DFT results

r2SCAN run on SrCa₄P₈ [#12], 300 K finished: frequency below which heat is carried (50%) = 64 cm-1, frequency below which heat is carried (90%) = 171 cm-1
r2SCAN+U run on AgNiInF6 [P-31c], at 300 K finished: frequency below which heat is carried (50%) = 40 cm-1, frequency below which heat is carried (90%) = 167 cm-1
r2SCAN run on kusachiite (Bi₂CuO₄), 600 K finished: frequency below which heat is carried (50%) = 36 cm-1, frequency below which heat is carried (90%) = 130 cm-1
r2SCAN run on wurtzite-stannite Cu₂CdGeS₄ [#31], 300 K finished: frequency below which heat is carried (50%) = 34 cm-1, frequency below which heat is carried (90%) = 55 cm-1
r2SCAN run on LaRhTeO₆ [#163], 300 K finished: frequency below which heat is carried (50%) = 74 cm-1, frequency below which heat is carried (90%) = 254 cm-1
r2SCAN run on MgRh₂SnO₆ [#146], 600 K finished: frequency below which heat is carried (50%) = 76 cm-1, frequency below which heat is carried (90%) = 151 cm-1
r2SCAN run on NaPrO₂ [#141], 300 K finished: frequency below which heat is carried (50%) = 57 cm-1, frequency below which heat is carried (90%) = 205 cm-1
r2SCAN run on MoPt2-type VPt₂, 300 K finished: frequency below which heat is carried (50%) = 78 cm-1, frequency below which heat is carried (90%) = 163 cm-1
r2SCAN+rVV10 run on Sc₂Se₃ [#11], 300 K finished: frequency below which heat is carried (50%) = 43 cm-1, frequency below which heat is carried (90%) = 122 cm-1
r2SCAN+U run on MgNiSiO₄ olivine, 300 K finished: frequency below which heat is carried (50%) = 91 cm-1, frequency below which heat is carried (90%) = 213 cm-1
r2SCAN run on BaCa3F8 [Pm-3m], at 300 K finished: frequency below which heat is carried (50%) = 60 cm-1, frequency below which heat is carried (90%) = 194 cm-1
r2SCAN+rVV10 run on BiAuO₂ [#11], 300 K finished: frequency below which heat is carried (50%) = 35 cm-1, frequency below which heat is carried (90%) = 134 cm-1
r2SCAN run on LiLa₂OsO₆ [#14], 300 K finished: frequency below which heat is carried (50%) = 48 cm-1, frequency below which heat is carried (90%) = 122 cm-1
r2SCAN+rVV10 run on Cd₂Ge₂As₃P [#5], 600 K finished: frequency below which heat is carried (50%) = 27 cm-1, frequency below which heat is carried (90%) = 92 cm-1
r2SCAN+U run on Mg3FeSi2O8 [Pmc21], at 600 K finished: frequency below which heat is carried (50%) = 93 cm-1, frequency below which heat is carried (90%) = 260 cm-1
r2SCAN run on chalcopyrite MgSiP₂ [#122], 300 K finished: frequency below which heat is carried (50%) = 72 cm-1, frequency below which heat is carried (90%) = 185 cm-1